{"formula": "cesium chromium triiodide", "sg": "Pbcn, no. 60", "xc": "r2SCAN+U+rVV10", "atomic volume [Å³ per atom]": 39}
{"formula": "Ba6 Br3 H1 Si2", "sg": "C2/m, no. 12", "xc": "r2SCAN+rVV10", "atomic volume [Å³ per atom]": 37}
{"formula": "Mn2 Si1 W1", "sg": "Fm-3m, no. 225", "xc": "r²SCAN", "atomic volume [Å³ per atom]": 12}
{"formula": "Eu2 Se4 Si1", "sg": "P21/m, no. 11", "xc": "r2SCAN+rVV10", "atomic volume [Å³ per atom]": 26}
{"formula": "Mo5 Nb2 Ti1", "sg": "I4/mmm, no. 139", "xc": "r²SCAN", "atomic volume [Å³ per atom]": 16}
{"formula": "Fe2 Mg1 Sc6", "sg": "Immm, no. 71", "xc": "r²SCAN", "atomic volume [Å³ per atom]": 21}
{"formula": "Ca2SiN2", "sg": "Cmce", "xc": "r²SCAN", "atomic volume [Å³ per atom]": 15}
{"formula": "Ca2 Cr1 O7 V1", "sg": "Cm, no. 8", "xc": "r2SCAN+U", "atomic volume [Å³ per atom]": 15}
{"formula": "As2 Ir1 La1 Rh1", "sg": "P4/nmm, no. 129", "xc": "r²SCAN", "atomic volume [Å³ per atom]": 19}
{"formula": "Ni4 Si4 Sr3", "sg": "Immm, no. 71", "xc": "r²SCAN", "atomic volume [Å³ per atom]": 19}
{"formula": "Pt1 Ti6 Zn1", "sg": "Pm-3, no. 200", "xc": "r²SCAN", "atomic volume [Å³ per atom]": 16}
{"formula": "Fe1 Ga2 Ti6", "sg": "P-62m, no. 189", "xc": "r²SCAN", "atomic volume [Å³ per atom]": 16}
{"formula": "Ge1 Rh3 V2", "sg": "Cmmm, no. 65", "xc": "r²SCAN", "atomic volume [Å³ per atom]": 14}
{"formula": "Cl4 H1 K5", "sg": "R-3m, no. 166", "xc": "r2SCAN+rVV10", "atomic volume [Å³ per atom]": 29}
{"formula": "Pd3 Y7", "sg": "P63mc, no. 186", "xc": "r²SCAN", "atomic volume [Å³ per atom]": 27}
{"formula": "Ca1 Ge3 Ta1", "sg": "P63/mmc, no. 194", "xc": "r²SCAN", "atomic volume [Å³ per atom]": 20}